Calculated properties

compound & symmetry & system & functional & remark & result \\
\hline
monoclinic HfO$_{2}$ & P2$_{1}$/c, no. 14 & Ru-for-Hf substitution, net spin 2 μB at charge 0 and 1 μB at charge -1 & HISS & such values missed their lab check & Franck–Condon relaxation energy in charge state 0 after a vertical transition from charge state -1 0.91 eV; electron–phonon coupling strength (Huang–Rhys factor) in charge state 0, from the geometry of charge state -1 16; accepting-mode phonon energy ħΩ for charge state 0, along the 0/-1 configuration coordinate 50 meV; Franck–Condon relaxation energy in charge state -1 after a vertical transition from charge state 0 0.93 eV; electron–phonon coupling strength (Huang–Rhys factor) in charge state -1, from the geometry of charge state 0 17; accepting-mode phonon energy ħΩ for charge state -1, along the 0/-1 configuration coordinate 50 meV \\
α-quartz SiO$_{2}$ & - & S-for-O substitution complexed with a missing O atom, net spin 1 μB at charge -1 and 0 μB at charge -2, in a metastable form at charge -1 & DFT (r2SCAN) & the same atoms are lower as another defect; it has rearranged away from the named sites; such values missed their lab check & Franck–Condon relaxation energy in charge state -1 after a vertical transition from charge state -2 2.86 eV \\